First-principles data

With hybrid DFT (HSE06), we obtain for the complex formed by a vanadium-for-Si substitution and a C vacancy in 4H-CSi (P6₃mc, hexagonal) (4H polytype, charge +2, spin 1/2, on the hexagonal site of C and the quasi-cubic site of Si, about Cs symmetry, nucleus: Si with 4 C at 1.87 to 1.89 Å, 3.11 Å from the atom with the most spin, mean of 2 alike) a Voronoi spin population of the atom of 0.006 electrons, a local s-channel spin population (PAW-sphere projection) of 0.002 electrons and a spin-up minus spin-down p occupation in the atom's PAW sphere of 0.004 electrons.
Calculations on the complex formed by a C-for-O substitution and an O vacancy in ferroelectric orthorhombic HfO₂ (charge +3, spin 1/2, on the O site with 3 Hf at a mean 2.10 Å and the O site with 4 Hf at a mean 2.18 Å, about C1 symmetry, nucleus: Hf with 6 O at 2.02 to 2.18 Å, 2.99 Å from the atom with the most spin) with PBEsol on HSE06 geometries (remark: the electron may be partly the host's own) yield a Voronoi spin population of the atom of 0.034 electrons.